DFT results

We ran r2SCAN+rVV10 on Au3Y8Te4Se in R-3m and found that its mean Bader charge (Y) is 1.74 e, its mean Bader charge (Au) is -2.17 e, its mean Bader charge (Te) is -1.46 e and its mean Bader charge (Se) is -1.59 e.

When BeZn3O4 in I-42m is calculated with DFT (r2SCAN), the mean Bader charge (Zn) is 1.27 e, the mean Bader charge (Be) is 1.76 e and the mean Bader charge (O) is -1.39 e.

When CuMn3Cr8S16 in R3m is calculated with DFT (r2SCAN), the mean Bader charge (Cu) is 0.63 e, the mean Bader charge (Mn) is 1.26 e, the mean Bader charge (Cr) is 1.41 e and the mean Bader charge (S) is -0.98 e.

When Ni3Zn2Ge in Cmmm is calculated with DFT (r2SCAN), the mean Bader charge (Ni) is -0.21 e, the mean Bader charge (Zn) is 0.28 e and the mean Bader charge (Ge) is 0.09 e.